DFT results

compound; case; experimental value; theory; remark; effective mass of electrons [mₑ]
zinc-blende aluminum arsenide; +1.6% equibiaxial strain in (110); unstrained AlAs (zincblende, F-43m): electron mass = 0.35 m_e (X minimum); GLLB-SC; doubtful; 0.33